DFT results

monoclinic Ba2Sr2Mg2P3Cl3 in Cm was studied in PBEsol, where its cell volume per atom equals 29.5 Å3/atom. orthorhombic TiNbAl4 in Amm2 was studied in PBE, where its mean density of states in a window of roughly ±0.2 eV centred on EF equals 0.635 states/eV per atom. Within PET-OMAD-S (machine-learned potential), hexagonal GaTe in P63/mmc (remark: doubtful: it includes the strain energy of another functional's geometry) is found to have an E_f of -0.31 eV/atom. As measured, GaTe (C2/m) has a formation enthalpy of -78 kJ/mol (298 K, calorimetry). monoclinic SnGeS2Se2 in Pm was studied in PBE0@PBE, where its calculated direct gap Eg,dir equals 1.663 eV. Within rSCAN, Nb3S2O2 in Pm is found to have a mean density of states in a window of roughly ±0.4 eV centred on EF of 0.383 states/eV per atom. Within PBE+D3(BJ), the (11-20) surface of MgZnO2 in R3m (9.7 Å film) is found to have an electron affinity (EA) of 3.71 eV. The neutral point defect V(Al) (next to 1 Al and 3 Se) in hexagonal ordered AlSe0.5S0.5 in P-6m2 (relative to the pure elements, supercell of 32 atoms) was studied in LDA (remark: doubtful: it includes the strain energy of another functional's geometry), where its E_f equals 2.51 eV. orthorhombic ordered NiGe0.5Si0.5 in Pmc2_1 was studied in PBE, where its E_f equals -0.39 eV/atom. Within revPBE, monoclinic Ta2WPtSiGe3 in Pm is found to have a mean density of states in a window of roughly ±0.4 eV centred on EF of 0.607 states/eV per atom. Within rev-vdW-DF2, a sheet of Hf3S2Se2Te2 in C2/m (1 layer) is found to have a WF of 5.05 eV. Within PET-OMat-S+D3(BJ) (machine-learned potential), the neutral point defect Bi(Sb) in triclinic BiSbTe3 in P-1 (relative to the pure elements, supercell of 30 atoms) is found to have an E_f of -0.23 eV. Within PBE0, an orthorhombic Ti2SnGeO8(010) slab in Immm (9.8 Å slab) is found to have a calculated VBM–CBM gap of 3.39 eV. a cubic ZrSiO4(110) slab in F-43m (8.8 Å slab) was studied in PW91, where its calculated direct gap Eg,dir equals 1.062 eV. A 2D sheet of hexagonal WS2 in P6_3/mmc (1L nanosheet) was studied in LDA, where its E_f equals -1.01 eV/atom. Within PBE, tetragonal Co2B in I4/mcm is found to have a total magnetic moment per atom of 0.71 μB/atom. When it is measured, the saturation moment per atom is 0.507 μB (Al2Cu type, bulk magnetic measurements). Within PBE, a rhombohedral ordered Ba0.5Sr0.5F2(11-20) slab in R-3m (4.3 Å slab) is found to have a γ_surf of 0.38 J m⁻². Within PBE0@PBE, a zircon-type BNbO4(110) slab (6.7 Å slab) is found to have a calculated VBM–CBM gap of 5.40 eV. The (100) surface of TiCoNiSi2 in I-4m2 (7.1 Å film) was studied in PBEsol, where its average distance from each atom to its closest neighbor equals 2.265 Å, its separation of the film's two opposite outermost atomic planes equals 5.638 Å and its shortest interatomic distance equals 2.163 Å. an orthorhombic MnFe2Co2(001) slab in Immm (18.4 Å slab) was studied in PBEsol (remark: doubtful), where its mean density of states in a window of roughly ±0.2 eV centred on EF equals 1.396 states/eV per atom, its spin polarization near EF equals -24.59 % and its maximum atom-resolved spin moment equals 1.813 μ_B. A 2D sheet of hexagonal MoSeTe in P6_3mc (2 ML) was studied in HSEsol, where its calculated direct gap Eg,dir equals 1.327 eV. monoclinic W3S4Se2 in Cm was studied in PBE+D3(BJ), where its mean interlayer distance equals 6.159 Å. an alpha-Co(10-10) slab (6.5 Å slab) was studied in PBE, where its total magnetic moment per atom equals 1.71 μB/atom. The neutral point defect V(Na) in rock-salt NaI (32-site supercell) was studied in PBEsol, where its average displacement of first-nearest-neighbor atoms away from the defect site equals 0.055 Å and its displacement d_max of the most displaced host atom equals 0.055 Å. The neutral point defect Si(Mg) in spinel Mg2SiO4 (28-site supercell) was studied in PBEsol, where its average displacement of first-nearest-neighbor atoms away from the defect site equals 0.082 Å and its displacement d_max of the most displaced host atom equals 0.315 Å.